Simulation summary

sodium nickel chloride (NaNiCl4) (No. 2)
functional: HSE06
calculated energy band gap: 1.21 eV

barium strontium rhodium oxide (Ba2SrRhO6) (No. 12)
functional: r2SCAN
volume: 15.5 Å3/atom

tin(IV) sulfide (No. 122)
functional: r2SCAN+rVV10
EFG V_zz (Sn): 1.02 ×10²¹ V/m²
quadrupole asymmetry parameter for tin: 0.00
EFG V_zz (S): -17.3 ×10²¹ V/m²
quadrupole asymmetry parameter for sulfur: 0.46
abs(C_Q) for S: 29.0 MHz
highest pure quadrupole resonance frequency of sulfur: 15.0 MHz

Na4P2O7 (P212121)
functional: r2SCAN
average Bader charge of Na: 0.89 e
average Bader charge of P: 3.85 e
average Bader charge of O: -1.61 e